Computed values

rhombohedral SnCdSeTe (space group R3m) by r²SCAN+rVV10 → average DOS within approximately ±0.2 eV of the Fermi level 0.089 states/eV per atom